crystal  space group  system  functional  remark  result
Fe4Ga3Si  Im-3m, no. 229  -  MACE-MPA-0 (machine-learned potential)  -  polycrystalline longitudinal sound velocity 5.681 km s⁻¹; polycrystalline shear wave velocity 3.045 km s⁻¹; Debye temperature (elastic) 445.3 K
MgAgCl3  P-31m  -  DFT-PBEsol  -  total energy with respect to the R-3 structure -2.61 meV per atom
Ba2NiZn3Si2  P3m1, no. 156  -  DFT-PBEsol  -  ΔEf -0.27 eV/atom
ordered Sc0.75Al0.25N  P2/m, no. 10  biaxially strained by +0.75% in the (100) plane  DFT-r2SCAN  -  maximum first-shell bond length around nitrogen 2.278 Å; (100) out-of-plane strain -0.414 %
Ba2SrCu3As3  R32, no. 155  -  DFT-PBEsol  -  mean density of states in a window of roughly ±0.4 eV centred on EF 0.298 states/eV per atom
Cr3Al2C2  Cmmm  on the lattice of Cr3Al2B2  DFT-r2SCAN  -  total magnetic moment per atom 0.35 μ_B/atom
SiSe2  P-3m1, no. 164  +2.25% equibiaxial strain in (0001), other strain components zero  LDA (VWN)  -  effective mass of electrons 0.32 m_e
Ni2MoS2Se4  P3m1, no. 156  using the V2MoS2Se4 cell parameters  r2SCAN+rVV10  -  mean density of states in a window of roughly ±0.2 eV centred on EF 0.432 states/eV per atom
CuAuInAlTe4  I-4  -  DFT (LDA)  -  mean atomic volume 28.5 Å³/atom
Zn3MnO4  Pmmm  -  DFT-r2SCAN  -  total magnetic moment per atom 0.00 μ_B/atom
InAl5P2As4  P3m1, no. 156  -  PET-OMAD-S (machine-learned potential)  -  mean atomic volume 22.9 Å³/atom
Hf4Pt4BiSb3  Fmm2, no. 42  -  r2SCAN+D3(BJ)  -  ΔEf -0.68 eV/atom
BiSbO2Se  Cmmm, no. 65  biaxially strained by -0.75% in the (001) plane  MS1  -  energy difference ΔE with respect to the unstrained lattice 1.331 meV per atom; mean biaxial stress (tension positive) -1.345 GPa
Fr2NiH4  I4/mmm, no. 139  -  DFT-HSE06  -  optical reflectance for 589 nm light 7.689 %; n(589 nm) 1.767; absorption index k at 589 nm 0.000; n(193 nm) 1.627; absorption index k at 193 nm 0.379
MgFeIr2  Fm-3m, no. 225  -  DFT-PBEsol  without LO-TO splitting  highest-frequency Γ mode without LO–TO splitting 360 cm-1
C4H12Br4FeAs  F-43m, no. 216  P = 1 GPa  HSEsol  -  computed VBM–CBM gap 3.06 eV